DFT results

## rutile vanadium dioxide (space group #136)
DFT (r2SCAN) results
density: 4.72 g/cm³
energy above competing phases: 14 meV/atom
cohesive energy: 6.08 eV/atom
experiment: density 4.65 g/cm³ (tetragonal, theoretical density); VO2 (P21/c): cohesive energy 5.96 eV per atom (heats of formation)

## F–Si(NH)–NH–Si–F dimer structure (ε = +0.5%)
VASP (PBE, initial state) results
Si 2p shift of the right atom: 0.89 eV

## AlSb on GaSb at −2.25% strain, cation first
HSE06 with PBE spin-orbit shift and PBE potential alignment results
remark: positive if it keeps its carrier in the second material
valence band offset: 0.406 eV
conduction band offset: 0.137 eV

## NV⁻ in diamond with cap Si and side Si at (+2, −2, −1.5)% strain
Our DFT code (PBE, 216 sites) results
zero-field splitting D: 2283 MHz
rhombic splitting E: 24.2 MHz
dipolar coupling b of ¹³C at C1: 22.8 MHz